Simulation summary

r2SCAN gives Ba2Zn3Ga4Sn in P-4m2 an elastic constant (C44) of 26.7 GPa. r2SCAN predicts that rhombohedral Al₄IrRuNi₂ in R-3m, #166 has an elastic constant (C44) of 59.5 GPa and an elastic constant (C14) of -47.0 GPa. r2SCAN predicts that tetragonal GaPd₄La₂Sb₃ in P-4m2, #115 has an elastic constant (C44) of 24.1 GPa. r2SCAN predicts that tetragonal Fe₄LaSi₄ in I4/m, #87 has an elastic constant (C13) of 48.0 GPa. r2SCAN gives tetragonal RhBa₂O₄ in I4₁/acd, #142 an elastic constant (C66) of 54.1 GPa. r²SCAN+U predicts that MgCoMn3O8 in Cm has an elastic constant (C11) of 213 GPa, an elastic constant (C12) of 88.6 GPa, an elastic constant (C13) of 89.8 GPa, an elastic constant (C22) of 254 GPa, an elastic constant (C23) of 76.0 GPa and an elastic constant (C33) of 248 GPa. r2SCAN gives Sc4FeTe in C2/c an elastic constant (C33) of 82.8 GPa. r2SCAN gives cubic Ni₆Sc₂B in Fm-3m, #225 an elastic constant (C44) of 21.0 GPa. r2SCAN gives Zr4CuSi in P4/mcc an elastic constant (C66) of 28.4 GPa. r2SCAN gives tetragonal ZnPdLaGe₂ in I-4m2, #119 an elastic constant (C44) of 33.8 GPa. r²SCAN+U+rVV10 gives Ni(CO3)(O2) in P1 an elastic constant (C44) of 9.6 GPa, an elastic constant (C55) of 8.6 GPa, an elastic constant (C66) of 42.2 GPa, an elastic constant (C14) of -3.2 GPa, an elastic constant (C15) of -0.8 GPa and an elastic constant (C16) of -3.8 GPa. r2SCAN gives Sc2VCo3 in P63/mmc an elastic constant (C13) of 86.5 GPa and an elastic constant (C33) of 227 GPa. r²SCAN+U gives monoclinic CoP₂O₇ in P2₁, #4 an elastic constant (C11) of 196 GPa, an elastic constant (C12) of 47.2 GPa, an elastic constant (C13) of 53.5 GPa, an elastic constant (C22) of 127 GPa, an elastic constant (C23) of 68.3 GPa and an elastic constant (C33) of 129 GPa. r²SCAN+rVV10 predicts that hexagonal vanadium disulfide in P6₃mc, #186 has an elastic constant (C12) of 33.9 GPa. r2SCAN predicts that V3Cr2Co in P4/mmm has an elastic constant (C66) of 42.2 GPa. r2SCAN predicts that monoclinic Ti₂MnMg₂S₆ in C2/m, #12 has an elastic constant (C66) of 47.2 GPa, an elastic constant (C15) of -7.3 GPa, an elastic constant (C25) of 7.4 GPa and an elastic constant (C35) of -0.7 GPa. r2SCAN predicts that monoclinic Pt₇Pd₃ in C2/m, #12 has an elastic constant (C46) of -1.4 GPa. r2SCAN gives tetragonal Ag₂BaBS₄ in I-42m, #121 an elastic constant (C66) of 31.8 GPa. r²SCAN+rVV10 gives orthorhombic TaTe₅ in Cmcm, #63 an elastic constant (C12) of -0.3 GPa. r2SCAN predicts that Co3Mn3S8 in R-3m has an elastic constant (C44) of 19.0 GPa. r2SCAN predicts that orthorhombic CuAgO₂ in Pmmm, #47 has an elastic constant (C44) of 1.6 GPa and an elastic constant (C66) of 0.8 GPa. r2SCAN gives cubic Ga₂Ti₆C in Fm-3m, #225 (remark: elastically unstable) an elastic constant (C44) of 88.5 GPa. r2SCAN gives tetragonal RuLaCa₂Sr in P4/mmm, #123 an elastic constant (C12) of 16.8 GPa. r²SCAN+rVV10 predicts that monoclinic Ta₂Sb₅S₁₂ in C2/m, #12 has an elastic constant (C25) of 0.3 GPa. r2SCAN predicts that Ni8GaB2 in C2/m has an elastic constant (C66) of 21.1 GPa, an elastic constant (C15) of -17.3 GPa, an elastic constant (C25) of -3.4 GPa and an elastic constant (C35) of -7.1 GPa. r2SCAN predicts that InIrO4 in I41md has an elastic constant (C66) of 11.9 GPa. r²SCAN+U gives monoclinic W₄ScO₁₂ in C2/m, #12 an elastic constant (C35) of -21.4 GPa. r2SCAN predicts that monoclinic Pd₃ZnAg₄O₈ in C2/m, #12 has an elastic constant (C46) of 0.4 GPa. r2SCAN predicts that triclinic Nb₉Te₈ in P1, #1 has an elastic constant (C56) of -1.6 GPa. r2SCAN predicts that tetragonal RhNi₄Ca₂Sb₃ in P-4m2, #115 has an elastic constant (C44) of 13.9 GPa. r2SCAN gives cubic CrMn₂Si in Fm-3m, #225 (remark: elastically unstable) an elastic constant (C11) of 10.0 GPa and an elastic constant (C44) of 40.9 GPa. r2SCAN predicts that CoGe4 in I4/mmm has an elastic constant (C12) of 69.0 GPa, an elastic constant (C13) of 43.6 GPa and an elastic constant (C66) of 42.0 GPa.